## L12 LiAl3, (110) slab, 2 Al termination above LiAl
r²SCAN results
WF: 4.12 eV

## BABF (space group No. 190), O-on-F antisite (O_F), defect formation energy minimized over growth conditions
r2SCAN with HSE06 band edges results
E_f(q = +1, EF = E_VBM): 0.06 eV
E_f(q = 0, EF = E_VBM): 1.72 eV
E_f(q = -1, EF = E_VBM): 4.63 eV